DFT results

## Ni3Sn [Fm-3m]
r2SCAN results
DOS near EF (about ±0.2 eV): 0.675 states/eV per atom
mean Fermi velocity ⟨vF⟩: 4.857 10⁵ m/s

## ordered In₀.₂₅Al₀.₇₅P [No. 69], constrained to the InAl₃As₄ lattice
PBEsol results
DOS near EF (about ±0.2 eV): 0.494 states/eV per atom